Computed values

## Pb3MgNb2O9 in Cm
DFT-r2SCAN results
average partial charge on lead by Bader partitioning: 1.40 e
average partial charge on magnesium by Bader partitioning: 1.76 e
average partial charge on niobium by Bader partitioning: 2.84 e
average partial charge on oxygen by Bader partitioning: -1.29 e

## CdSbAt in P2₁/m, No. 11
r2SCAN+rVV10 results
average partial charge on cadmium by Bader partitioning: 0.50 e
average partial charge on antimony by Bader partitioning: -0.13 e
average partial charge on astatine by Bader partitioning: -0.37 e

## Zr₄MnRu₃ in P4/mmm, No. 123
DFT-r2SCAN results
average partial charge on zirconium by Bader partitioning: 1.40 e
average partial charge on manganese by Bader partitioning: -0.83 e
average partial charge on ruthenium by Bader partitioning: -1.58 e

## Na₄Sc₃UTe₈ in R3̄m, No. 166
r2SCAN+rVV10 results
average partial charge on sodium by Bader partitioning: 0.85 e
average partial charge on scandium by Bader partitioning: 1.72 e
average partial charge on uranium by Bader partitioning: 1.70 e
average partial charge on tellurium by Bader partitioning: -1.28 e

## Li2EuSiS4 in I-42m
DFT-r2SCAN results
average partial charge on lithium by Bader partitioning: 0.89 e
average partial charge on europium by Bader partitioning: 1.53 e
average partial charge on silicon by Bader partitioning: 2.71 e
average partial charge on sulfur by Bader partitioning: -1.50 e

## Sr₃NiInO₆ in C2/c, No. 15
r2SCAN+U results
average partial charge on strontium by Bader partitioning: 1.59 e
average partial charge on nickel by Bader partitioning: 1.35 e
average partial charge on indium by Bader partitioning: 1.81 e
average partial charge on oxygen by Bader partitioning: -1.32 e

## AuTa₂S₄ in Imm2, No. 44
DFT-r2SCAN results
average partial charge on gold by Bader partitioning: 0.22 e
average partial charge on tantalum by Bader partitioning: 1.76 e
average partial charge on sulfur by Bader partitioning: -0.94 e

## La6Rh2PtN in R3
DFT-r2SCAN results
average partial charge on lanthanum by Bader partitioning: 1.23 e
average partial charge on rhodium by Bader partitioning: -1.86 e
average partial charge on platinum by Bader partitioning: -1.81 e
average partial charge on nitrogen by Bader partitioning: -1.83 e

## LaVSb3 in Pbcm
r2SCAN+rVV10 results
average partial charge on lanthanum by Bader partitioning: 1.50 e
average partial charge on vanadium by Bader partitioning: 0.84 e
average partial charge on antimony by Bader partitioning: -0.78 e

## MgZnTi2O6 in R3
DFT-r2SCAN results
average partial charge on magnesium by Bader partitioning: 1.77 e
average partial charge on zinc by Bader partitioning: 1.39 e
average partial charge on titanium by Bader partitioning: 2.32 e
average partial charge on oxygen by Bader partitioning: -1.30 e

## Ba₃GeS₅ in Pnma, No. 62
r2SCAN+rVV10 results
average partial charge on barium by Bader partitioning: 1.50 e
average partial charge on germanium by Bader partitioning: 1.42 e
average partial charge on sulfur by Bader partitioning: -1.18 e

## CuAu in Pm-3m
DFT-r2SCAN results
average partial charge on copper by Bader partitioning: 0.38 e
average partial charge on gold by Bader partitioning: -0.38 e

## LiCdSBr in P3m1
r2SCAN+rVV10 results
average partial charge on lithium by Bader partitioning: 0.89 e
average partial charge on cadmium by Bader partitioning: 0.95 e
average partial charge on sulfur by Bader partitioning: -1.04 e
average partial charge on bromine by Bader partitioning: -0.80 e

## CsTl₂PBr₆ in R3m, No. 160
r2SCAN+rVV10 results
average partial charge on cesium by Bader partitioning: 0.86 e
average partial charge on thallium by Bader partitioning: 0.68 e
average partial charge on phosphorus by Bader partitioning: 0.87 e
average partial charge on bromine by Bader partitioning: -0.51 e

## Ba₄CaMn₂MoO₁₂ in R3m, No. 160
r2SCAN+U results
average partial charge on barium by Bader partitioning: 1.62 e
average partial charge on calcium by Bader partitioning: 1.56 e
average partial charge on manganese by Bader partitioning: 1.94 e
average partial charge on molybdenum by Bader partitioning: 2.85 e
average partial charge on oxygen by Bader partitioning: -1.23 e

## K₅HF₄ in R3̄m, No. 166
DFT-r2SCAN results
average partial charge on potassium by Bader partitioning: 0.85 e
average partial charge on hydrogen by Bader partitioning: -0.77 e
average partial charge on fluorine by Bader partitioning: -0.87 e